Calculations on InP (F-43m) with Se on 1.56% of the P sites (3.1×10²⁰ cm⁻³) (periodic array of neutral dopants, at the undoped r2SCAN+rVV10 lattice, no spin-orbit coupling) with TASK on r2SCAN geometries (remark: the same calculation in HSE06 missed its lab check; the sampled k-points may miss some valleys) yield a Fermi energy measured from the top of the valence band of 2.442 eV, an upward shift of the absorption onset energy of 0.700 eV, an optical effective mass of the conduction electrons of 0.271 m_0 and a ħω_p of 1.25 eV.
Calculations on the reaction HF(g) → F(surface) + 1/2 H2(g) on clean W(110) surface after uptake of 10.6 F atoms/nm² (surface area of 0.85 nm² per cell) with r2SCAN+rVV10 (remark: this method missed its lab check) yield a mean differential reaction energy over the range from zero to this coverage of -1.39 eV.
With DFT-r2SCAN, we obtain for an O atom (bonded to 2 In and 1 Zn; to 2 In and 2 Zn without the defect; 2.75 Å from the defect) at interstitial H (charge +1; as a hydroxyl; nearest metals Zn at 2.3 Å, Zn at 2.4 Å, In at 2.6 Å, In at 2.6 Å and In at 2.8 Å) in amorphous In-Ga-Zn oxide (In:Ga:Zn = 3:1:2) (remark: such values missed their lab check; a learned potential made the glass) a C_Q (e²qQ/h) of ¹⁷O of 4.19 MHz and an EFG asymmetry parameter η of 0.55.
Calculations on wurtzite AlN with Ca on 25% of the cation sites and Ta on 12.5% of the cation sites (stress-free, one quasi-random Al30Ca12Ta6N48 cell, single domain) with DFT-HSE06 (remark: not checked against measurements) yield a C11 of 236 GPa, a C12 of 112 GPa, a C13 of 97 GPa, a C33 of 129 GPa and a C44 of 65 GPa.
With HSE06 on r2SCAN geometries, we obtain for an O atom (bonded to 4 Ga; 3.60 Å from the defect) at an O vacancy holding one H (charge -1; as H on metal; the missing O was bonded to 3 Ga; nearest metals Ga at 1.8 Å, Ga at 2.2 Å, Ga at 2.4 Å, Ga at 2.8 Å and Zn at 3.2 Å) in amorphous phase of In-Ga-Zn-O with 1:4:1 cation stoichiometry (remark: such values missed their lab check; a learned potential made the glass; it may ionize in a larger cell; metals trap two of the electrons, and in HSE06 such forms are almost never as stable as charge +1) a C_Q (e²qQ/h) of ¹⁷O of 2.82 MHz.
Calculations on the etch step (*Si)Ge(OH)3 + HF(g) + H2O(g) → *SiH + GeF(OH)3(g) + H2O(g) (HF breaking the last Ge-Si back bond, with H2O as the proton's relay) on Si(111) with one H on each top Si atom (surface area of 1.15 nm² per cell) with ωB97M-V//r2SCAN+rVV10 with a CCSD(T) cluster correction (remark: not checked against measurements) yield a total adsorption energy of both molecules before reaction, negative if bound of -1.02 eV, a reaction energy at infinite separation of both reactants and products of -0.03 eV, an E(adsorbed products) − E(separated reactants) of -0.74 eV and an energy to desorb both gaseous products of 0.72 eV.
Calculations on the activated complex in the gas-phase protolytic reaction between NbI5 and HCl that yields NbClI4 and HI (on the S = 0 spin surface) with ωB97X-D3(BJ) yield a length of the developing hydrogen–iodine bond of 1.80 angstrom and a Mayer bond order of the forming H-I bond of 0.56.
With r2SCAN+rVV10, we obtain for initially bare amorphous InGaZnO4, after adsorbing 6.0 HCl per nm² (1.16 nm² cell) (remark: a rebuilt layer, which a real surface needn't reach; from a provisional projection; one patch of a glass that a learned potential made) a mean ICOHP of the intact back bonds to Ga, In, Zn before the modification (surface O bonded to 1 H of the added atoms) of -5.24 eV and a mean ICOHP of the intact back bonds to Ga, In, Zn after the modification (surface O bonded to 1 H of the added atoms) of -4.00 eV.
Calculations on a surface Si atom (bonded to 4 Ni and Si, and to F of the adsorbate; 0.1 Å above the adsorbate-free surface's top heavy atom; one of 2 alike) beside reacted F2 (split into 2 × F (on Si)) on bare NiSi(010), in the setting Pnma, whose b is the shortest axis (coverage 0.89 per nm²) with r2SCAN ΔSCF on r2SCAN+rVV10 geometries (remark: its lab check passed, but had no case like this; the thin slab distorts; the surface is metastable, as it has a lower form; other products may be lower) yield a Si 2p3/2 core-electron binding energy (CEBE) from E_F on a scale anchored to one measured line of 100.02 eV, an E_B(Si 2p3/2) − E_B(substrate Si 2p3/2) of 0.45 eV, a Si 2p3/2 XPS shift due to initial-state effects, measured from the substrate's own peak of 0.17 eV and a relaxation contribution to the Si 2p3/2 chemical shift with respect to the substrate peak of 0.28 eV.
Calculations on the band of the Ga-O stretch of OH bonded to Ga (one mode per cell) at the reacting site after the step H2O(g) → OH* + H* (at two bonded surface atoms (bare Ga and bare N)) on clean GaN(10-10) (in-plane cell area of 1.3 nm²) with r2SCAN+rVV10 (remark: the product may have lower forms) yield a harmonic vibrational wavenumber ν̃ of 663 cm⁻¹ and a harmonic frequency with H replaced by D of 676 cm⁻¹.
With ωB97X-D3(BJ), we obtain for gaseous Sn(acac)⁻ (triplet, anion of: (acetylacetonato)tin) (remark: a ground state's spin is unsure) a Hirshfeld charge of the tin atom of -0.05 e, a Hirshfeld charge on the acac ligand of -0.95 e, an integrated spin density on the Sn atom (Hirshfeld partitioning) of 0.92 and a Hirshfeld spin population on the acetylacetonato ligand of 1.08.
With RPBE//rev-vdW-DF2, we obtain for the reaction CoCp(CO)2* → Co(CO)2* + (Cp)* on Co/Si-terminated CoSi2(110) (remark: this method puts whole depositions too far uphill) a ΔE_r (each adsorbed species calculated separately) of -0.66 eV.